Rb2SrCaAsP in No. 6; DFT-PBEsol; mh* (harmonic average over directions) 0.961 m_e
C4H8N10O8 in No. 2; HSE06+D3(BJ) (remark: doubtful); mh* (harmonic average over directions) 6.679 m_e
MgAlInGeO6 in No. 146, using the MgAlInSnO6 cell parameters; DFT (r2SCAN); mh* (harmonic average over directions) 2.083 m_e
HfPtS4 in No. 1, at 3 gigapascals; DFT (LDA); mh* (harmonic average over directions) 0.847 m_e